Calculated properties

According to DFT (r2SCAN), ZnSc₂S₄ in Pnma has a density of 3.25 g/cc, an E_hull (compound itself excluded from the hull) of 29 meV per atom and an E_coh per atom of 4.86 eV/atom.